a-In–Ga–Zn–O with cation ratio In:Ga:Zn = 1:1:4, O atom (bonded to 1 In, 1 Ga and 1 Zn; 3.62 Å from the defect) at interstitial H (charge +1; as a hydroxyl; nearest metals Zn at 2.3 Å, Zn at 2.4 Å, Zn at 2.5 Å, Zn at 2.6 Å and In at 2.7 Å); DFT (r2SCAN) (remark: such values missed their lab check; a learned potential made the glass); quadrupole coupling C_Q of ¹⁷O 5.63 MHz; field-gradient asymmetry η 0.33
amorphous Ga<sub>2</sub>O<sub>3</sub> (a-Ga<sub>2</sub>O<sub>3</sub>), O atom (bonded to 4 Ga at 1.93 to 2.17 Å), melt-quench model no. 3, without defects; DFT (r2SCAN) (remark: such values missed their lab check; a learned potential made the glass); quadrupole coupling C_Q of ¹⁷O 3.40 MHz; field-gradient asymmetry η 0.50
amorphous In-Ga-Zn oxide (In:Ga:Zn = 2:2:1), O atom (bonded to 1 In, 2 Ga and 1 Zn; 2.34 Å from the defect) at interstitial H (charge -1; as H on metal; nearest metals Ga at 1.7 Å, Zn at 1.8 Å, Zn at 2.7 Å, Ga at 3.0 Å and Ga at 3.1 Å); DFT (r2SCAN) (remark: such values missed their lab check; a learned potential made the glass; usually not the lowest form at this charge); quadrupole coupling C_Q of ¹⁷O -2.09 MHz; field-gradient asymmetry η 0.06
amorphous InGaZnO4 (cooled at 270 K/ps), O atom (bonded to 2 In, 1 Ga and 1 Zn; 3.88 Å from the defect) at an O vacancy holding one H (charge +1; as H on metal; the missing O was bonded to 2 In and 1 Zn; nearest metals Zn at 1.9 Å, In at 2.1 Å, In at 2.3 Å, Ga at 3.2 Å and Ga at 3.3 Å); DFT (r2SCAN) (remark: such values missed their lab check; a learned potential made the glass); quadrupole coupling C_Q of ¹⁷O 1.80 MHz; field-gradient asymmetry η 0.88
a-In-Zn-O (cation ratio In:Zn = 1:2), O atom (bonded to 2 In and 2 Zn; 3.67 Å from the defect) at interstitial H (charge +1; as a hydroxyl; nearest metals Zn at 2.5 Å, In at 2.5 Å, In at 2.7 Å, In at 2.7 Å and In at 2.8 Å); DFT (r2SCAN) (remark: such values missed their lab check; a learned potential made the glass); quadrupole coupling C_Q of ¹⁷O 2.89 MHz; field-gradient asymmetry η 0.41
a-In–Ga–Zn–O with cation ratio In:Ga:Zn = 2:1:1, O atom (bonded to 4 In at 2.15 to 2.45 Å), melt-quench model no. 4, without defects; HSE06 on r²SCAN geometries (remark: such values missed their lab check; a learned potential made the glass); quadrupole coupling C_Q of ¹⁷O 2.91 MHz
a-In-Zn-O (cation ratio In:Zn = 1:1), O atom (bonded to 1 In and 3 Zn; 3.27 Å from the defect) at an O vacancy (charge 0; the missing O was bonded to 1 In and 3 Zn; nearest metals Zn at 1.4 Å, Zn at 1.8 Å, Zn at 1.9 Å, In at 2.3 Å and Zn at 3.0 Å); DFT (r2SCAN) (remark: such values missed their lab check; a learned potential made the glass); quadrupole coupling C_Q of ¹⁷O -2.19 MHz; field-gradient asymmetry η 0.86
a-In–Ga–Zn–O with cation ratio In:Ga:Zn = 3:1:2, O atom (bonded to 1 In, 1 Ga and 1 Zn; 2.42 Å from the defect) at interstitial H (charge -1; as a hydroxyl; nearest metals In at 2.4 Å, In at 2.5 Å, Ga at 2.6 Å, Zn at 2.7 Å and Zn at 2.8 Å); HSE06 on r²SCAN geometries (remark: such values missed their lab check; a learned potential made the glass; metals trap two of the electrons, and in HSE06 such forms are almost never as stable as charge +1); quadrupole coupling C_Q of ¹⁷O 5.36 MHz
amorphous In-Ga-Zn oxide (In:Ga:Zn = 4:1:1), O atom (bonded to 3 In and 1 Ga at 2.07 to 2.20 Å), defect-free, quenched sample 2; LAK on r²SCAN geometries (remark: such values missed their lab check; a learned potential made the glass); quadrupole coupling C_Q of ¹⁷O 2.10 MHz
a-In-Zn-O (cation ratio In:Zn = 1:3), O atom (bonded to 1 In and 3 Zn; 2.81 Å from the defect) at an O vacancy holding one H (charge -1; as H on metal; the missing O was bonded to 1 In and 3 Zn; nearest metals In at 1.4 Å, Zn at 1.8 Å, Zn at 2.1 Å, Zn at 2.7 Å and Zn at 3.3 Å); HSE06 on r²SCAN geometries (remark: such values missed their lab check; a learned potential made the glass; it may ionize in a larger cell; metals trap two of the electrons, and in HSE06 such forms are almost never as stable as charge +1); quadrupole coupling C_Q of ¹⁷O 3.27 MHz
a-In-Ga-O (cation ratio In:Ga = 1:1), O atom (bonded to 3 In and 1 Ga; to 2 In and 1 Ga without the defect; 3.04 Å from the defect) at an O vacancy holding one H (charge +1; as H on metal; the missing O was bonded to 4 In; nearest metals In at 2.2 Å, In at 2.3 Å, In at 2.4 Å, In at 2.5 Å and In at 3.7 Å); DFT (r2SCAN) (remark: such values missed their lab check; a learned potential made the glass); quadrupole coupling C_Q of ¹⁷O -3.04 MHz; field-gradient asymmetry η 0.20
amorphous In-Ga oxide (In:Ga = 3:1), O atom (bonded to 4 In; 2.67 Å from the defect) at interstitial H (charge +1; as a hydroxyl; nearest metals In at 2.5 Å, In at 2.6 Å, In at 2.8 Å, In at 2.9 Å and In at 2.9 Å); HSE06 on r²SCAN geometries (remark: such values missed their lab check; a learned potential made the glass); quadrupole coupling C_Q of ¹⁷O 3.66 MHz
a-In–Ga–Zn–O with cation ratio In:Ga:Zn = 1:1:2, O atom (bonded to 1 In, 1 Ga and 1 Zn; 3.35 Å from the defect) at an O vacancy holding two H (charge +2; as one H on metal and a hydroxyl; the missing O was bonded to 1 In and 3 Zn; nearest metals Zn at 2.0 Å, Zn at 2.0 Å, In at 2.1 Å, Zn at 2.4 Å and Zn at 3.6 Å); DFT (r2SCAN) (remark: such values missed their lab check; a learned potential made the glass); quadrupole coupling C_Q of ¹⁷O 5.47 MHz; field-gradient asymmetry η 0.12
a-In–Ga–Zn–O with cation ratio In:Ga:Zn = 3:1:1, O atom (bonded to 2 In and 2 Zn; to 2 In and 1 Zn without the defect; 3.25 Å from the defect) at an O vacancy holding one H (charge -1; as H on metal; the missing O was bonded to 2 In and 1 Zn; nearest metals In at 1.6 Å, In at 2.1 Å, In at 2.2 Å, Zn at 2.6 Å and Zn at 3.1 Å); LAK on r²SCAN geometries (remark: such values missed their lab check; a learned potential made the glass; it may ionize in a larger cell; metals trap two of the electrons, and in HSE06 such forms are almost never as stable as charge +1); quadrupole coupling C_Q of ¹⁷O 2.09 MHz
a-Ga-Zn-O (cation ratio Ga:Zn = 1:2), O atom (bonded to 4 Zn; 3.34 Å from the defect) at an O vacancy (charge +2; the missing O was bonded to 1 Ga and 3 Zn; nearest metals Ga at 2.1 Å, Zn at 2.2 Å, Zn at 2.4 Å, Zn at 3.1 Å and Zn at 3.1 Å); LAK on r²SCAN geometries (remark: such values missed their lab check; a learned potential made the glass); quadrupole coupling C_Q of ¹⁷O 3.29 MHz
amorphous In-Zn oxide (In:Zn = 1:5), O atom (bonded to 3 In at 2.08 to 2.17 Å), defect-free, quenched sample 1; DFT (r2SCAN) (remark: such values missed their lab check; a learned potential made the glass); quadrupole coupling C_Q of ¹⁷O 3.40 MHz; field-gradient asymmetry η 0.51
a-In–Ga–Zn–O with cation ratio In:Ga:Zn = 4:2:3, O atom (bonded to 2 In, 1 Ga and 1 Zn; 2.70 Å from the defect) at interstitial H (charge -1; as H on metal; nearest metals In at 2.0 Å, In at 2.0 Å, In at 2.3 Å, Zn at 3.0 Å and Zn at 3.0 Å); HSE06 on r²SCAN geometries (remark: such values missed their lab check; a learned potential made the glass; usually not the lowest form at this charge; includes a lasting rearrangement of the glass); quadrupole coupling C_Q of ¹⁷O -2.01 MHz
a-In–Ga–Zn–O with cation ratio In:Ga:Zn = 2:1:2, O atom (bonded to 1 In, 1 Ga and 2 Zn; 3.79 Å from the defect) at interstitial H (charge -1; as a hydroxyl; nearest metals Zn at 2.4 Å, Ga at 2.5 Å, Ga at 2.6 Å, In at 2.8 Å and Ga at 2.8 Å); LAK on r²SCAN geometries (remark: such values missed their lab check; a learned potential made the glass; the structure isn't a minimum in HSE06; it may ionize in a larger cell; metals trap two of the electrons, and in HSE06 such forms are almost never as stable as charge +1; includes a lasting rearrangement of the glass; the sign means little, as η is near 1); quadrupole coupling C_Q of ¹⁷O -2.14 MHz
amorphous Ga-Zn oxide (Ga:Zn = 1:1), O atom (bonded to 2 Ga and 2 Zn at 1.86 to 2.23 Å), defect-free, quenched sample 1; HSE06 on r²SCAN geometries (remark: such values missed their lab check; a learned potential made the glass); quadrupole coupling C_Q of ¹⁷O 4.40 MHz
a-In–Ga–Zn–O with cation ratio In:Ga:Zn = 1:3:2, O atom (bonded to 3 Ga at 1.83 to 1.88 Å), melt-quench model no. 1, without defects; LAK on r²SCAN geometries (remark: such values missed their lab check; a learned potential made the glass); quadrupole coupling C_Q of ¹⁷O 4.92 MHz
amorphous In<sub>2</sub>O<sub>3</sub> (a-In<sub>2</sub>O<sub>3</sub>), O atom (bonded to 4 In at 2.06 to 2.45 Å) (the higher in coupling of 2 such), melt-quench model no. 2, without defects; r²SCAN with semicore states (remark: such values missed their lab check; a learned potential made the glass); quadrupole coupling C_Q of ¹⁷O 2.94 MHz
a-In–Ga–Zn–O with cation ratio In:Ga:Zn = 5:1:6, O atom (bonded to 1 In, 2 Ga and 1 Zn; 3.04 Å from the defect) at an O vacancy (charge 0; the missing O was bonded to 1 In, 1 Ga and 1 Zn; nearest metals Ga at 1.5 Å, Zn at 1.7 Å, In at 2.4 Å, Zn at 3.2 Å and In at 3.7 Å); DFT (r2SCAN) (remark: such values missed their lab check; a learned potential made the glass); quadrupole coupling C_Q of ¹⁷O -2.49 MHz; field-gradient asymmetry η 0.89
amorphous Ga-Zn oxide (Ga:Zn = 5:1), O atom (bonded to 3 Ga and 1 Zn; 2.14 Å from the defect) at an O vacancy holding two H (charge 0; as two H on metals; the missing O was bonded to 3 Ga; nearest metals Ga at 1.6 Å, Ga at 2.0 Å, Ga at 2.1 Å, Ga at 3.5 Å and Ga at 3.5 Å); DFT (r2SCAN) (remark: such values missed their lab check; a learned potential made the glass); quadrupole coupling C_Q of ¹⁷O 2.19 MHz; field-gradient asymmetry η 0.65
amorphous In-Ga oxide (In:Ga = 1:5), O atom (bonded to 3 Ga; 3.57 Å from the defect) at interstitial H (charge -1; as a hydroxyl; nearest metals Ga at 2.4 Å, Ga at 2.7 Å, In at 2.7 Å, Ga at 2.9 Å and Ga at 3.6 Å); HSE06 on r²SCAN geometries (remark: such values missed their lab check; a learned potential made the glass; metals trap two of the electrons, and in HSE06 such forms are almost never as stable as charge +1; includes a lasting rearrangement of the glass); quadrupole coupling C_Q of ¹⁷O 4.57 MHz
a-In–Ga–Zn–O with cation ratio In:Ga:Zn = 5:1:3, O atom (bonded to 3 In and 1 Zn; 3.07 Å from the defect) at interstitial H (charge -1; as a hydroxyl; nearest metals In at 2.5 Å, In at 2.6 Å, In at 2.6 Å, In at 2.7 Å and Zn at 3.4 Å); LAK on r²SCAN geometries (remark: such values missed their lab check; a learned potential made the glass; it may ionize in a larger cell; metals trap two of the electrons, and in HSE06 such forms are almost never as stable as charge +1; includes a lasting rearrangement of the glass); quadrupole coupling C_Q of ¹⁷O 1.77 MHz
a-In–Ga–Zn–O with cation ratio In:Ga:Zn = 2:1:3, O atom (bonded to 3 In and 1 Zn; 2.45 Å from the defect) at an O vacancy holding one H (charge -1; as H on metal; the missing O was bonded to 1 In and 2 Zn; nearest metals Zn at 1.9 Å, Zn at 2.2 Å, In at 2.4 Å, In at 2.8 Å and Zn at 3.1 Å); DFT (r2SCAN) (remark: such values missed their lab check; a learned potential made the glass; it may ionize in a larger cell; metals trap two of the electrons, and in HSE06 such forms are almost never as stable as charge +1); quadrupole coupling C_Q of ¹⁷O 2.95 MHz; field-gradient asymmetry η 0.59
a-In-Zn-O (cation ratio In:Zn = 5:1), O atom (bonded to 3 In at 2.07 to 2.09 Å), melt-quench model no. 2, without defects; r²SCAN with semicore states (remark: such values missed their lab check; a learned potential made the glass); quadrupole coupling C_Q of ¹⁷O 4.52 MHz
a-Ga-Zn-O (cation ratio Ga:Zn = 2:1), O atom (bonded to 1 Ga and 3 Zn; 3.45 Å from the defect) at an O vacancy holding one H (charge -1; as H on metal; the missing O was bonded to 2 Ga and 2 Zn; nearest metals Ga at 1.1 Å, Ga at 1.7 Å, Zn at 2.5 Å, Ga at 3.2 Å and Zn at 3.4 Å); LAK on r²SCAN geometries (remark: such values missed their lab check; a learned potential made the glass; metals trap two of the electrons, and in HSE06 such forms are almost never as stable as charge +1; includes a lasting rearrangement of the glass; the sign means little, as η is near 1); quadrupole coupling C_Q of ¹⁷O 3.51 MHz